Simulation summary

| crystal | system | method | remark | ground-state q_Bader(Ru) [e] | Bader atomic charge q(Ru) in the core-hole final state, hole charge counted [e] |
|---|---|---|---|---|---|
| clean Ru(0001) | surface Ru atom (bonded to 9 Ru, and to 2 C and Ru of the adsorbate; level with the adsorbate-free surface's top heavy atom) beside reacted tricarbonyl(1,3-cyclohexadiene)ruthenium (split into C8H8O2Ru (on Ru) and CO (on Ru)), 0.99 nm⁻² coverage | r²SCAN on r²SCAN+rVV10 geometries | other products may be lower | 0.11 | -0.20 |
| clean RuAl(110) surface | surface Ru atom (bonded to H, 6 Al and 4 Ru, and to C of the adsorbate; level with the adsorbate-free surface's top heavy atom) beside reacted HfCp(NMe2)3 (split into C11H22HfN3 (on Al and Ru) and H (on Ru)), 1.00 nm⁻² coverage | r²SCAN on r²SCAN+rVV10 geometries | other products may be lower | -1.57 | -1.44 |